| Crystal | Space group | Case | Theory | Strain-induced change in total energy [meV per atom] | Average in-plane normal stress (+ tensile, − compressive) [GPa] |
|---|---|---|---|---|---|
| trigonal Hg₃Be₅S₇Se | P3m1, trigonal | biaxially strained by +2.4% in the (101̄0) plane, cell otherwise fixed | PBEsol | 11.84 | 4.202 |